Formula & Space group & System & Theory & Remark & Result & measured \\
\hline
LaTiO$_2$Te & P4/mmm & - & LAK & - & density of states N(E) averaged over approximately E$_F$ ± 0.2 eV 0.352 states/eV per atom; spin polarization near the Fermi level 62.12 %; largest atomic spin magnetic moment 0.544 Bohr magnetons & - \\
Mg$_7$V & Fm$\bar{3}$m & - & r2SCAN+rVV10 & not the ground state & density of states N(E) averaged over approximately E$_F$ ± 0.2 eV 0.651 states/eV per atom; spin polarization near the Fermi level 23.58 %; largest atomic spin magnetic moment 2.805 Bohr magnetons & - \\
CrRuAs$_2$ & Pmc2$_1$ & on the lattice of CrFeAs2 & SCAN & - & density of states N(E) averaged over approximately E$_F$ ± 0.2 eV 0.400 states/eV per atom; spin polarization near the Fermi level -16.45 %; largest atomic spin magnetic moment 2.296 Bohr magnetons & - \\
ZrTiPd$_2$Si$_4$ & Pm & +2% biaxial strain in the (100) plane & LDA (VWN) & - & density of states N(E) averaged over approximately E$_F$ ± 0.2 eV 0.317 states/eV per atom & - \\
Cd$_3$Pb & R$\bar{3}$m & - & DFT-PBEsol & - & density of states N(E) averaged over approximately E$_F$ ± 0.2 eV 0.347 states/eV per atom; mean Fermi velocity ⟨v$_F$⟩ 10.54 10⁵ m/s & - \\
titanium disilicide & Fm$\bar{3}$m & - & DFT-PBE & - & density of states N(E) averaged over approximately E$_F$ ± 0.2 eV 1.041 states/eV per atom; mean Fermi velocity ⟨v$_F$⟩ 3.704 10⁵ m/s; spin polarization near the Fermi level 20.19 %; largest atomic spin magnetic moment 0.347 Bohr magnetons & - \\
zirconium disilicide & Fddd & - & DFT-r2SCAN & - & density of states N(E) averaged over approximately E$_F$ ± 0.2 eV 0.308 states/eV per atom; relative energy E$_{rel}$ (reference: Cmcm structure) 131.1 meV/atom & - \\
AlAs & R-3m & - & DFT-r2SCAN & - & density of states N(E) averaged over approximately E$_F$ ± 0.2 eV 0.351 states/eV per atom; mean Fermi velocity ⟨v$_F$⟩ 7.247 10⁵ m/s & - \\
Ba$_2$Cu$_2$PSb & P$\bar{6}$m2 & -1% biaxial strain in the (0001) plane & DFT-PBEsol & - & density of states N(E) averaged over approximately E$_F$ ± 0.2 eV 0.244 states/eV per atom; mean in-plane stress (negative in compression) -1.401 GPa & - \\
LiRuIn2 & Fm-3m & - & WC & - & density of states N(E) averaged over approximately E$_F$ ± 0.2 eV 0.493 states/eV per atom; mean Fermi velocity ⟨v$_F$⟩ 6.454 10⁵ m/s & - \\
SrCuSnO$_4$ & I4mm & - & DFT-PBEsol & doubtful & density of states N(E) averaged over approximately E$_F$ ± 0.2 eV 0.129 states/eV per atom & - \\
InBSb$_2$ & P$\bar{4}$m2 & - & PBE+D4 & doubtful & density of states N(E) averaged over approximately E$_F$ ± 0.2 eV 0.113 states/eV per atom & - \\
HfTaSe$_4$ & - & free-standing 2D crystal & DFT-PBE & - & density of states N(E) averaged over approximately E$_F$ ± 0.2 eV 0.369 states/eV per atom & - \\
Fe$_4$Pt$_3$Pd & Cmmm & - & RPBE & - & density of states N(E) averaged over approximately E$_F$ ± 0.2 eV 0.656 states/eV per atom; spin polarization near the Fermi level -46.43 %; largest atomic spin magnetic moment 2.952 Bohr magnetons & - \\
epsilon-dititanium nitride & - & - & r2SCAN+rVV10 & - & density of states N(E) averaged over approximately E$_F$ ± 0.2 eV 0.456 states/eV per atom & - \\
NiAs-type chromium monoantimonide & - & +2.4% biaxial strain in the (10-10) plane & DFT-PBEsol & - & density of states N(E) averaged over approximately E$_F$ ± 0.2 eV 0.573 states/eV per atom; mean Fermi velocity ⟨v$_F$⟩ 4.623 10⁵ m/s; spin polarization near the Fermi level 25.74 %; largest atomic spin magnetic moment 2.740 Bohr magnetons; elastic strain energy 9.021 meV/atom; mean in-plane stress (negative in compression) 3.122 GPa & unstrained CrSb (P63/mmc): ordered moment 2.7 μB (for Cr, 298 K, neutron diffraction) \\